Calculated properties

Crystal, Symmetry, System, Theory, Remark, Total spin population on the C atoms [electrons], Total spin population on the Si atoms [electrons], Total spin population on the Ta atoms [electrons]
4H-SiC, P63mc, "Ta on Si's site, 4H polytype, charge 0, spin 1/2, on the quasi-cubic site of Si, about C1 symmetry", PBEsol on HSE06 geometries, not fully relaxed, 0.24, 0.29, 0.47